{"formula": "Si(100)-2×1:H, with a single H on every dimer atom", "case": "reaction Si-H* + Ru(dmpd)2 → Si-Ru(dmpd)* + Hdmpd (with further changes of bonds; Ru(dmpd)2 = bis(2,4-dimethylpentadienyl)ruthenium), 1.18 nm² cell, gas at 10 Pa", "xc": "transition-state theory on rev-vdW-DF2//r2SCAN+rVV10", "remark": "this method missed its lab check on sticking probabilities; a lower path may exist; crowded by its periodic images; the saddle may be that of another motion", "lg(k/s⁻¹) for the reaction starting from the adsorbed state, 250 °C": 1.7, "log10(k_−1/s⁻¹) for the reverse step at 250 °C": 3.4, "log10 of the reactive uptake coefficient at 250 °C": -11.2}
{"formula": "W (110), bare", "case": "reaction HfCp(NMe2)3 → C11H22HfN3* + H* (by C-H scission; HfCp(NMe2)3 = (cyclopentadienyl)tris(dimethylamido)hafnium) at a full inhibitor layer of butyltrihydroxysilane (bound by Si(nBu)(OH)3 → SiC4H11O3* + ½ H2; 5.4 per nm²), less one molecule per cell,, 1.48 nm² cell, gas at 10 Pa", "xc": "transition-state theory on optB88-vdW//r2SCAN+rVV10", "remark": "not checked against measurements; from a constrained structure, not a true saddle; the reference layer relaxed to a lower form; with estimated vibrations", "lg(k/s⁻¹) for the reaction starting from the adsorbed state, 250 °C": -51.1}